r²SCAN gives GaAlSTe2 in Cc a crystal density of 4.338 g/cm^3, an average nearest-neighbor distance of 2.390 Å, a cell length a of 6.997 Å, a lattice constant b of 12.33 Å, a unit-cell edge length c of 7.182 Å and a cell angle beta (conventional cell) of 108.4 °.
r²SCAN gives defect chalcopyrite CdAl2Te4 in I-4 a crystal density of 4.856 g/cm^3, an average nearest-neighbor distance of 2.666 Å, a cell length a of 6.244 Å, a unit-cell edge length c of 11.87 Å and a mean Te-site bond distance (CN = 3) of 2.706 Å. Experimentally, it has a density of 5.1 g/cm³ (defect chalcopyrite, structure uncertain) and a = 6.011, c = 12.21 Å (defect chalcopyrite, 298 K, structure uncertain).